DFT results

[DFT-PBEsol] tetragonal CaZrIr2Al in I-4m2: volume = 19.8 Å³ per atom
[SevenNet-0 (machine-learned potential)] rhombohedral Ag4Cu3Al in R3m: elastic constant C44 = 18.95 GPa, Poisson's ratio (Hill average) = 0.401, longitudinal speed of sound in a polycrystal = 3.816 km/s, transverse speed of sound in a polycrystal = 1.549 km/s, elastic Debye temperature = 209.0 K
[MS0] Rb3TaS2Se2 in Fmm2: formation energy = -1.29 eV per atom
[DFT-PBEsol] MgCd2SSe2 in Imm2, Bi substituting for Se, 1 in 10 (remark: doubtful): computed widest gap near the Fermi level = 0.275 eV
[DFT-HSE06] cubic Mg4As3 in I-43d, silver dopant on a magnesium site, 1 in 16: substitution energy = -0.05 eV
[r2SCAN+rVV10] monoclinic In5GaAs5Sb in Cm, neutral arsenic vacancy (site 5 of 5), 36-atom cell, from the pure elements (remark: doubtful: it includes the strain energy of another functional's geometry): formation energy = 2.80 eV
[DFT-PBEsol] L12-ordered Au3Cu, manganese dopant on a copper site, 25% Mn: density of states within about 0.4 eV of the Fermi level = 0.343 states/eV per atom, spin polarisation near the Fermi level = -18.51 %, net spin moment of the cell = 4.624 μB, largest spin moment on one atom = 4.183 μB
[DFT-r2SCAN] tetragonal MgZr2Ti in P4/mmm: density of states within about 0.4 eV of the Fermi level = 0.849 states/eV per atom
[DFT-PBEsol] delta-Pd2Al3 in P-3m1, lithium dopant on an aluminum site (11-fold site), 1 in 18 (remark: doubtful): substitution energy = 0.78 eV
[DFT-r2SCAN] monoclinic CrWN2 in Cm, neutral chromium-on-nitrogen antisite (site 1 of 2), 32-atom cell, from the pure elements (remark: doubtful: it includes the strain energy of another functional's geometry): formation energy = 7.06 eV
[r2SCAN+D3(BJ)-ATM] BaZnAl2 in R-3m, (11-20) surface, 6.5 Å film: density of states within about 0.2 eV of the Fermi level = 0.528 states/eV per atom
[BEEF-vdW] tetragonal La2RhAu3Zn4 in P-4m2, neutral zinc-on-gold antisite (4-fold site), 30-atom cell, from the pure elements (remark: doubtful: it includes the strain energy of another functional's geometry): formation energy = 0.24 eV
[HISS] monoclinic Cs2NaVO4 in P21/m, neutral cesium-on-sodium antisite, 32-atom cell: computed widest gap near the Fermi level = 6.263 eV, computed gap between filled and empty levels = 6.263 eV
[DFT-HSE06] orthorhombic Ag2SnSTe2 in Cmc21: volume = 30.4 Å³ per atom
[vdW-DF3-opt2] trigonal Tl2ZrF6 in P-3m1, (10-10) surface plane, 21.0 Å film: computed band gap = 5.11 eV
[WC] tetragonal ordered Nb2W2.5Mo0.5 in P4/mmm, tantalum dopant on a niobium site (site 1 of 2), 25% Ta: density of states within about 0.4 eV of the Fermi level = 0.586 states/eV per atom